Simulation summary

We ran RPBE//r2SCAN+rVV10 on the etch step (*Si)(*SiH)Si(OH)2 + H2O(g) + H2O(g) → (*Si)Si(OH)3 + *SiH2 + H2O(g) (H2O breaking the Si-Si chain bond, with a second H2O as the proton's relay; once the site has reacted with 1 H2O) on H-terminated Si(110) (one H per surface Si atom) (periodic slab with a lateral area of 1.25 nm²) (remark: not checked against measurements) and found that its total adsorption energy of the two co-adsorbed reactants (negative for exothermic adsorption) is -0.41 eV, its net energy change from isolated reactants to isolated products is 0.44 eV, its ΔE (separated reactants → adsorbed products) is 0.54 eV and its energy required to desorb the volatile reaction product is -0.10 eV.
We ran CCSD(T)//ωB97X-D3(BJ) on gaseous NI2 (name: nitrogen diiodide) (remark: not checked against measurements; this method's vertical and adiabatic electronic energies are in an impossible order, so at least one is poor) and found that its IE_v is 8.71 eV.